First-principles data

Cu2SiS3(010) surface (Cmc21), terminated by Cu2SiS3 over Cu2SiS3, from the bulk band edges by r²SCAN => ionization potential 5.27 eV